First-principles data

## amorphous SiO$_{2}$ surface at a coverage of 4.1 OH per nm², C atom (in a molecule with no bond to the surface; bonded to H and 2 C; one of 4 alike) of intact adsorbed benzotriazole, adsorbate coverage of 0.69 per nm²
HSE06 ΔSCF on r2SCAN+rVV10 geometries results
remark: not checked against measurements; one small patch, and a learned potential made the glass; the surface is metastable, as it has a lower form
core-level C 1s binding-energy shift (relative to C bonded to H and 2 C in gaseous benzotriazole, 1.38 and 1.41 Å from its heavy neighbours): -0.59 eV

## the aqueous cleavage of the Si-O bond of Si(OSiH3)2F-OSiH3 (a cluster model of SiO2) by H3PO4, 3 further explicit waters, etchant at 1 mol/L, associative path
PBE0-D3(BJ)/SMD//B3LYP-D4 results
remark: this method missed its lab check
G(reactant complex) − G(separated reactants) at 25 °C: 29.4 kJ mol⁻¹
ΔG‡(TS1) vs. separated reactants (Si–O formation, 25 °C): 54.3 kJ mol⁻¹
free-energy difference at 25 °C (first intermediate, an adduct, minus separated reactants): 42.8 kJ mol⁻¹
relative Gibbs energy of the adduct INT2 (25 °C, separated reactants as zero): 56.5 kJ mol⁻¹
Gibbs free energy of the product complex relative to the separated reactants at 25 °C: 30.4 kJ mol⁻¹

## a-InZnO (In:Zn = 1:5), O atom (neighbours Zn at 1.97 Å (which has 4 O), Zn at 2.02 Å (4 O), Zn at 2.04 Å (4 O), Zn at 2.12 Å (3 O); 2.35 Å from the defect) with the most spin in its sphere at an O vacancy holding two H (charge +1; as two H on metals; the missing O was bonded to 4 Zn; nearest metals Zn at 1.8 Å, Zn at 1.9 Å, Zn at 2.3 Å, Zn at 2.4 Å and Zn at 3.1 Å)
LAK on r2SCAN geometries results
remark: a learned potential made the glass; the structure isn't a minimum in HSE06; this form is never the stable one in HSE06
contact hyperfine parameter for O-17: -43.0 MHz
principal ¹⁷O hyperfine coupling constant of smallest magnitude: -16.0 MHz
oxygen-17 principal hyperfine parameter A of intermediate magnitude: -16.0 MHz
¹⁷O hyperfine coupling A$_{zz}$ (largest-magnitude principal value): -96.0 MHz

## gas-phase ion-pair formation e⁻ + GaMe(SiMe3) → GaMe⁺ + SiMe3⁻ + e⁻
B2GP-PLYP-D3(BJ)//ωB97X-D3(BJ) results
remark: not checked against measurements
thermochemical onset at 0 K: 8.26 eV

## the gas-phase dissociative electron attachment e⁻ + RhMeF2 → RhMeF + F⁻
PBE0-D3(BJ)//ωB97X-D3(BJ) results
remark: not checked against measurements
thermochemical onset at 0 K: 0.80 eV

## amorphous In-Zn oxide (In:Zn = 2:1), In atom (with a share of the trapped electrons; neighbours O at 2.20, 2.21, 2.27, 2.30 and 2.32 Å; nearest metal Zn at 2.91 Å; 2.67 Å from the defect) at interstitial H (charge -1; as a hydroxyl; nearest metals Zn at 2.3 Å, Zn at 2.5 Å, In at 2.7 Å, In at 2.9 Å and In at 2.9 Å)
HSE06 on r2SCAN geometries results
remark: such values missed their lab check, which had only other elements; a learned potential made the glass; it may ionize in a larger cell; metals trap two of the electrons, and in HSE06 such forms are almost never as stable as charge +1; includes a lasting rearrangement of the glass
¹¹⁵In NQCC (C_Q): 158 MHz
EFG asymmetry parameter η: 0.52

## the reaction chd* → cyclo[CH2CHCHCHCHCH]* + H* on Ru/Si-terminated CsCl-type RuSi(110), chd: 1,3-cyclohexadiene
optB88-vdW//rev-vdW-DF2 results
remark: the same calculation in rev-vdW-DF2 missed its lab check
activation energy from the adsorbed reactant: 0.91 eV
transition-state energy referenced to the vapour-phase reactant: -0.50 eV

## gas-phase dissociation VO(OMe)2 → V(OMe)2 + O
B2GP-PLYP-D3(BJ)//ωB97X-D3(BJ) results
remark: not checked against measurements
dissociation energy at 0 K: 6.28 eV

## noncentrosymmetric orthorhombic Pca2₁ polymorph of ZrO$_{2}$, (111) film under 0% biaxial strain, lowest of the unconstrained polarization-reversal paths found, 32 f.u. reversed
r2SCAN+rVV10 results
average volume per cation in the transition-state structure: 33.99 Å3
calculated E$_{gap}$ (at the transition state): 4.69 eV

## Al$_{0.75}$Sc$_{0.25}$N (wurtzite), La content 16.7% of cation sites, (0001) film, +1% biaxial strain, Al$_{28}$Sc$_{12}$La$_{8}$N$_{48}$ SQS cell, homogeneous polarization switching via the h-BN-like structure
LDA results
remark: not checked against measurements
barrier height for polarization switching: 227.5 meV per formula unit
energy difference between the reversed and initial states at fixed dopant positions: -5.1 meV per formula unit
half of the polarisation reversal 2P_s along the c-axis: 97.7 μC cm⁻²

## AlIr (Pm-3m, #221), nitrogen trapped by the iridium vacancy, N coordinated by 4 Al and 1 Ir
r2SCAN+rVV10 on rescaled r2SCAN geometries results
remark: not checked against measurements; the real crystal is probably full of vacancies, unlike this ideal one
binding energy of interstitial nitrogen to the vacancy excluding ZPE (positive for attraction): 2.54 eV
N–vacancy binding energy (relative to interstitial N, positive for attraction, with r2SCAN ZPE correction): 2.53 eV

## Li-doped wurtzite Zn$_{0.67}$Mg$_{0.33}$O with 8.33% cation substitution and compensating O vacancies on 4.17% of O sites, single-domain, fully relaxed Zn$_{28}$Mg$_{16}$Li$_{4}$O$_{46}$ supercell, one special quasi-random structure
r2SCAN+rVV10 results
remark: not checked against measurements
elastic modulus C11: 177 GPa
elastic modulus C12: 104 GPa
elastic modulus C13: 92 GPa
elastic modulus C33: 161 GPa
elastic modulus C44: 39 GPa

## HfF$_{4}$ adsorbed on Ru(0001) precovered with 1 ML H in fcc hollows, not dissociated, surface concentration 0.99E14 cm-2
r2SCAN+rVV10 results
energy cost of deforming the surface to its adsorbed geometry: 0.00 eV
adsorbate contribution to the deformation energy: 0.06 eV
ΔE$_{int}$ of the deformed adsorbate and slab: -0.50 eV
E$_{c}$^nl contribution to E$_{ads}$: -0.29 eV
change in vibrational zero-point energy (ZPE) due to adsorption: 0.01 eV
largest harmonic wavenumber of the adsorbed species: 677 cm⁻¹

## clean (111) surface of iridium, Co atom (in C5H5Co; bonded to 5 C, and to 3 Ir of the surface) of reacted CoCp(CO)2 (split into C5H5Co (on Ir) and 2 × CO (on Ir)), adsorbate coverage of 0.98 per nm²
PBEsol ΔSCF on r2SCAN+rVV10 geometries results
remark: its lab check passed, but had no case like this; its calibration, in a metal, may not carry over; other products may be lower; less sure for a transition metal in a compound
Co 2p3/2 core-level binding energy relative to E$_{F}$ (calibrated against one experimental peak): 778.46 eV

## reduced-density amorphous InGaZnO$_{4}$ (ρ = 5.24 g cm⁻³), O atom (bonded to 2 Ga and 1 Zn; 2.90 Å from the defect) at interstitial H (charge -1; as H on metal; nearest metals Zn at 1.6 Å, In at 2.0 Å, Ga at 2.9 Å, Ga at 3.1 Å and In at 3.3 Å)
r2SCAN results
remark: such values missed their lab check; a learned potential made the glass; usually not the lowest form at this charge
¹⁷O NMR quadrupolar coupling parameter C_Q: 6.02 MHz
EFG asymmetry parameter η: 0.54

## dissociation of adsorbed C2 into 2 C adatoms on Rh(111)
rev-vdW-DF2 results
remark: not checked against measurements
reaction energy relative to isolated adsorbed species, without coadsorbate interactions: -0.73 eV

## MoCl adsorbed on Mo(110) already carrying 10.7 O adatoms per square nanometre, simulation cell of 1.12 nm² in the surface plane
RPBE//rev-vdW-DF2 results
remark: the same calculation in rev-vdW-DF2 missed its lab check on clean surfaces; the layer rearranges into a higher form than its reference, and a lower one may exist; the layer has a lower arrangement that the search missed
energy of formation from Mo(s), HCl(g) and H$_{2}$(g): 0.42 eV
E$_{ads}$ − E$_{ads}$(clean surface), positive if weaker: 0.87 eV

## substitutional gadolinium at the Zr site in the 180° polarization domain wall lying on (100) in Pca2_1 ZrO$_{2}$, with the tetragonal pattern reversed and the polar layers in register, charge -1, defect at (0, 0, 0) of the non-polar parent's cell, one defect per 51 Å² of wall, wall moving with oxygen crossing the cation plane
PBEsol on r2SCAN+rVV10 geometries results
remark: not checked against measurements; uncorrected for its images' field, which can attract the wall
energy barrier for the DW to step through the point defect, easy direction of motion: 0.022 eV
E$_{b}$ (wall step through the defect, harder direction): 0.180 eV
overall activation energy for the domain wall to cross the defect, easier direction: 0.263 eV
largest overall uphill energy for the domain wall to get past the defect, harder of the two directions: 0.268 eV

## additional calcium atom in an a-C:H matrix with 36 atomic percent hydrogen, q = +2 e, Fermi level in mid-gap, arithmetic mean over the global-minimum sites of the cells
r2SCAN+rVV10 on r2SCAN geometries results
remark: not checked against measurements; the glass is a bond-switching model; the glass settled further in some cells
E$_{sol}$ (ref. bulk Ca): 1.32 eV
solution energy relative to a free Ca atom: -0.92 eV

## gas-phase DI channel e⁻ + TiF$_{4}$(PH$_{3}$) → 2e⁻ + TiF$_{3}$(PH$_{3}$)⁺ + F
r2SCAN-D4//ωB97X-D3(BJ) results
remark: not checked against measurements
thermochemical onset at 0 K: 12.82 eV

## the bcc Mo(110) / AlNi-terminated Cmmm Ni5Al3(001) junction, listed from the bottom up, matched at 14:4 surface cells, strained by up to 2.4%, close-packed rows parallel
RPBE results
remark: the same calculation in r2SCAN missed its lab check; an idealized interface
work of adhesion between lower Mo and upper Ni$_{5}$Al$_{3}$: 3.56 J/m²

## gaseous IrH(CH2CHCH2)(NH2)(CO)3
ωB97X-D3(BJ) results
total dipole moment: 1.80 D

## gas-phase dissociative electron attachment e⁻ + GeMe2(iPr) → GeMe2 + iPr⁻
PBE0-D3(BJ)//ωB97X-D3(BJ) results
remark: not checked against measurements; a structure keeps a stray imaginary mode
thermochemical onset at 0 K: 2.18 eV

## diamond cubic Si (Fd-3m), Sc on Si's site, charge +1, Sc relaxed off the site, no free-carrier scattering, 1e20 defects/cm³
r2SCAN + T-matrix and Boltzmann transport results
remark: this method missed its lab check on dopants that give free carriers; rough, as its electronic state depends on the k-points; rough, as an atom is too loosely held to be harmonic; sensitive to a small gap between the defect's levels
lattice thermal conductivity κ$_{L}$ at 300 K for a boundary mean free path of 20 nm: 11.7 W/m-K
lattice thermal conductivity κ$_{L}$ at 300 K for a boundary mean free path of 100 nm: 20.3 W/m-K
lattice thermal conductivity κ$_{L}$ at 300 K for a boundary mean free path of 1000 nm: 28.5 W/m-K